DFT results

Formula  Space group  System  Theory  Substitution energy E$_{sub}$ [eV]
tungsten diarsenide (WAs$_{2}$)  C2/m  Ge-for-As substitution (Ge$_{As}$) (6-fold site), substitution level 1/24  PBEsol  -0.14